First-principles data

## HgCd4STe4 [#160]
EV93 results
directional harmonic mean hole mass ⟨1/mh*⟩⁻¹: 0.188 m_e

## In4CaSr2O9 [#155]
N12 results
remark: doubtful
directional harmonic mean hole mass ⟨1/mh*⟩⁻¹: 1.660 m_e

## TeP2O6F2 [P-3]
PBEsol+D3(BJ) results
directional harmonic mean hole mass ⟨1/mh*⟩⁻¹: 2.554 m_e

## TlMgCsCl6 [#149]
HLE16 results
remark: doubtful
directional harmonic mean hole mass ⟨1/mh*⟩⁻¹: 7.832 m_e

## CdLiI3 [#12]
r2SCAN-L results
remark: doubtful
directional harmonic mean hole mass ⟨1/mh*⟩⁻¹: 0.920 m_e

## RuCaSrH6 [#216]
DFT (r2SCAN) results
remark: doubtful
directional harmonic mean hole mass ⟨1/mh*⟩⁻¹: 9.036 m_e

## Ba2SbH [#129]
DFT (r2SCAN) results
directional harmonic mean hole mass ⟨1/mh*⟩⁻¹: 0.372 m_e

## Al4P3As [P3m1]
revTPSS results
directional harmonic mean hole mass ⟨1/mh*⟩⁻¹: 0.388 m_e